Simulation summary

| compound | space group | method | calculated E$_g$ (direct) [eV] | theoretical density [g/cm³] |
|---|---|---|---|---|
| Rh$_3$B$_7$O$_{13}$Br | No. 219 | HSE06 hybrid DFT | 3.09 | 5.05 |